Computed values

Formula, Symmetry, System, Method, Result
Ba4PPt, -, "film with its surfaces parallel to the (001) planes, about 10 Å thick (on the ordered crystal's own axes)", r2SCAN, density of states within about 0.2 eV of the Fermi level 0.839 states/eV per atom
CCo2MnSc, P4/mmm, -, HSE12, net magnetic moment 1.2 μB per atom
IrRhCoAl3, P4mm, "(110) surface, 4.2 Å film", HSEsol, spin polarisation near the Fermi level -12.60 %; largest spin moment on one atom 1.756 μB
BaAs2P, C2/m, -, SOGGA11, formation energy -0.6 eV per atom